Task: estimate the r2SCAN meta-GGA result for CeIr3B2 in P6/mmm.
Answer: absorption cross section per particle volume (C_abs/V) for a small sphere immersed in water, 400 to 700 nm 11 μm²/μm³ and absorption cross section per particle volume (C_abs/V) for a small sphere immersed in water, 700 to 1350 nm 3.3 μm²/μm³

Q: What does r2SCAN meta-GGA give for NbRh2Au in Pmmn?
A: The absorption cross section per particle volume (C_abs/V) for a small sphere immersed in water, 400 to 700 nm is 8.0 μm²/μm³ and the absorption cross section per particle volume (C_abs/V) for a small sphere immersed in water, 700 to 1350 nm is 3.5 μm²/μm³.

Q: What does r2SCAN meta-GGA give for Mg4Au2In5 in P2/m?
A: The absorption cross section per particle volume (C_abs/V) for a small sphere immersed in water, 400 to 700 nm is 8.2 μm²/μm³ and the absorption cross section per particle volume (C_abs/V) for a small sphere immersed in water, 700 to 1350 nm is 1.5 μm²/μm³.

Task: estimate the r2SCAN meta-GGA result for NbW14Mo in Cmmm.
Answer: absorption cross section per particle volume (C_abs/V) for a small sphere immersed in water, 400 to 700 nm 11 μm²/μm³ and absorption cross section per particle volume (C_abs/V) for a small sphere immersed in water, 700 to 1350 nm 4.9 μm²/μm³